{"compound": "diamond (carbon)", "system": "substitutional As paired with a native C interstitial (As_C–C_i), charge 0, spin 1/2, about Cs symmetry, nucleus: C with 3 C at 1.33 to 1.45 Å and 1 As at 2.01 Å, part of the defect, 1.33 Å from the atom with the most spin", "method": "DD-PBE0 on HSE06 geometries", "remark": "its atoms moved far from the named sites", "isotropic ¹³C hyperfine coupling a [MHz]": -24.2, "axial ¹³C hyperfine coupling b (A∥ = a + 2b) [MHz]": -2.20, "net spin on the atom (in its Voronoi cell) [electrons]": 0.002}
{"compound": "4H-carborundum", "space_group": "#186", "system": "Ge dopant on a Si site paired with a vanadium dopant on a Si site, 4H polytype, charge 0, spin 1/2, on the hexagonal site of Si and the quasi-cubic site of Si, about Cs symmetry, nucleus: C with 2 Si at 1.86 Å, 1 Ge at 1.96 Å and 1 V at 1.98 Å, 1.98 Å from the atom with the most spin", "method": "hybrid DFT (HSE06)", "isotropic ¹³C hyperfine coupling a [MHz]": -21.5, "axial ¹³C hyperfine coupling b (A∥ = a + 2b) [MHz]": -1.00, "net spin on the atom (in its Voronoi cell) [electrons]": -0.013, "net s spin on the atom (in its PAW sphere) [electrons]": -0.003, "net p spin on the atom (in its PAW sphere) [electrons]": -0.017}